Computed values

BaCa2P2 (P-3m1), (10-11) surface, 3.6 Å film by r2SCAN => ionisation energy 3.30 eV
BaRh2Sb (barium rhodium antimonide) (R-3m) by MACE-MPA-0 (machine-learned potential) => ΔH_f -0.53 eV/atom
Co-Pt-Cu compound CoPtCu (I4mm), (110) facet, slab thickness = 11.3 Å by r2SCAN => vacuum work function 4.90 eV
Ga3As2Sb (P-4m2), neutral Sb vacancy, 24-atom cell by r2SCAN => average nearest-neighbor outward relaxation at the defect site -0.223 Å, maximum host-atom displacement 0.952 Å
Ca3MnN3 (Cmcm) by HISS => calculated widest gap in the density of states around E_F 2.133 eV, calculated E_LUMO − E_HOMO 2.133 eV, maximum local spin moment 1.875 μB
NbSnS2Se2 (P-3m1), vanadium atom occupying a Sn lattice site, 1 in every 4 substituted by rVV10 (remark: doubtful) => DOS spin polarization near E_F 25.71 %, M_tot per cell 1.775 μB
Pt7PdGe2Si6 (Pm), neutral Ge vacancy (next to 6 Pt and 2 Si), 32-atom cell by HSE06 => density of electronic states g(E) within roughly 0.4 eV on either side of the Fermi level 0.201 states/eV per atom
Heusler MnCo2Sn, Ga atom occupying a Co lattice site, 25% Ga doping by r2SCAN => density of electronic states g(E) within roughly 0.4 eV on either side of the Fermi level 0.314 states/eV per atom, DOS spin polarization near E_F -3.46 %, M_tot per cell 11.36 μB, maximum local spin moment 3.696 μB
(001)-oriented uranium monoarsenide surface (Fm-3m), slab thickness = 11.4 Å by rVV10 => vacuum work function 3.98 eV
LaY2Cu (P4/mmm) by vdW-DF-C09 => density of electronic states g(E) within roughly 0.2 eV on either side of the Fermi level 1.360 states/eV per atom, Fermi-surface average of v_F 2.788 10⁵ m/s
Sc2GaAl2N5 (Imm2), neutral Ga vacancy, 50-atom cell by HSE06 => average nearest-neighbor outward relaxation at the defect site 0.295 Å, maximum host-atom displacement 0.311 Å
strontium aluminum niobate (Fm-3m), Te atom occupying an Al lattice site, 1 in every 4 substituted by r2SCAN+rVV10 => ΔE_sub 10.39 eV